Q: What does BEEF-vdW give for C6Br6 (P2_1/c) (using the C6I6 cell parameters)?
A: The conduction-band effective mass is 0.68 m0.

Q: What does HSE06+D3(BJ) give for C2H2N4O12 (P2_1/c)?
A: The computed smallest direct gap is 5.937 eV and the harmonic mean of the directional hole effective masses is 3.542 m0.

Task: estimate the HSE06+D3 result for C8H12S4 (P-1) (at 1 GPa) (remark: doubtful).
Answer: harmonic mean of the directional hole effective masses 1.980 m0

Task: estimate the r2SCAN result for Fe5Hg intermetallic (Cmmm).
Answer: magnetic moment per atom 2.31 μB/atom